PBEsol predicts that Ti₃VCN₃ in #160 has a ρ_calc of 5.619 g/cm3, an average nearest-neighbor distance ⟨dNN⟩ of 2.082 Å, an a-axis length of 2.961 Å, a lattice parameter c of 29.03 Å and an average of the 6 shortest interatomic distances from the V site of 2.074 Å.
HSE06 gives geikielite (MgTiO₃) a calculated smallest direct gap of 5.393 eV. When it is measured, the band gap is 3.7 eV (geikielite).
r²SCAN gives SrLaPt₂Zn₂ in #164 (remark: without LO-TO splitting) a highest-frequency Γ mode without LO–TO splitting of 188 cm⁻¹.
r²SCAN+rVV10 predicts that YCrF₆ in #148 ((0001) in-plane biaxial strain of -1.5%) has a V/N of 15.9 Å3/atom.
PBEsol gives Ag₈SF₆ in #148 (remark: without LO-TO splitting) a highest-frequency Γ mode without LO–TO splitting of 368 cm⁻¹.
r²SCAN+D3(BJ) predicts that rock salt InAs in #225 (uniaxial strain ∥ [110]: -4.5%, transverse dimensions constant) (remark: doubtful) has an energy relative to the unstrained structure of 21.33 meV atom⁻¹.
WC gives ZrSc7As4 in I-42m a calculated E_gap of 0.00 eV.
PBEsol predicts that MgZnO₂ in #12 (uniaxial strain ε = -3% along [010]) has an energy relative to the unstrained structure of 7.692 meV atom⁻¹ and a uniaxial stress σ (positive in tension) of -8.296 GPa.
r²SCAN gives Lu₂C₃N₆ in #155 (biaxially strained by +2.25% in the (101̄0) plane, cell otherwise fixed) an average nearest-neighbor distance ⟨dNN⟩ of 1.426 Å, a d_min(N–first shell) of 1.228 Å and a longest N–neighbour distance in the first coordination sphere of 1.228 Å.
SevenNet-0 (machine-learned potential) predicts that Al₂GaB₂P₅ in #8 has an incompressibility of 94 GPa.
r²SCAN predicts that AgCuHgSiS4 in I-4 (remark: without LO-TO splitting) has a highest-frequency Γ mode without LO–TO splitting of 495 cm⁻¹.
r²SCAN predicts that tetragonal SiS₂ (uniaxial strain ε = -0.5% along [100]) has an energy relative to the unstrained structure of 0.084 meV atom⁻¹ and a uniaxial stress σ (positive in tension) of -0.190 GPa.